At the r²SCAN on r²SCAN+rVV10 geometries level, a surface O atom (bonded to Si, and to Sb of the adsorbate; 0.1 Å below the adsorbate-free surface's top heavy atom) beside reacted Sb(NMe2)3 (turned into C6H19N3Sb (with H from the slab, on O)) on hydroxylated α-cristobalite SiO2(101) (single silanols, 4.9 OH/nm²) (θ = 0.61 nm⁻²) (remark: other products may be lower; less sure, as electrons probably drifted into a level that the hole pulls down) shows a Bader charge of O (with the core hole, counting its charge) of -0.88 e.

According to r²SCAN on r²SCAN+rVV10 geometries, an O atom (in C6H17HfN2O; bonded to H and Hf, and to Hf of the surface) of the adsorbed product of the step O-Hf(NEtMe)3* + H2O → O-Hf(NEtMe)2(OH)* + HNEtMe (earlier: Hf(NEtMe)4 binds at O-H and loses NEtMe as HNEtMe) on hydroxylated (001) face of monoclinic-phase HfO2 bearing 7.6 bridging OH groups per square nanometer (θ = 0.95 nm⁻²) (remark: the product may have lower forms) has a Bader charge of O (ground state) of -1.31 e, a Bader charge of O (with the core hole, counting its charge) of -0.82 e and an adsorbate's gain of Bader electrons with the core hole (which overstates the charge transfer) of 0.19.

According to DFT (r2SCAN), N_i in α-Al2O3 (in the q = -1 charge state) has a Bader charge of O (mean over 2 atoms 2.6 Å from the defect's centre) of -1.68 e, a Bader charge of O (mean over 2 atoms 2.7 Å from the defect's centre) of -1.68 e, a Bader charge of O (mean over 3 atoms 2.9 Å from the defect's centre) of -1.67 e, a Bader charge of Al (one atom 2.9 Å from the defect's centre) of 2.51 e, a Bader charge of O (one atom 3.1 Å from the defect's centre) of -1.67 e and a Bader charge of O (one atom 3.3 Å from the defect's centre) of -1.67 e.

At the DFT (r2SCAN) level, F_i-Al_Zn in monoclinic indium gallium zinc oxide InGaZnO4 [P2/m] (Ga and Zn ordered in rows, charge 0, atom: O with 1 Al at 1.79 Å, 1 Ga at 1.79 Å, 1 Zn at 2.10 Å and 1 F at 2.30 Å, 1.8 Å from the defect) shows a Bader charge of O (ground state) of -1.42 e and a change in the Bader charge of O (from the perfect crystal) of -0.12 e.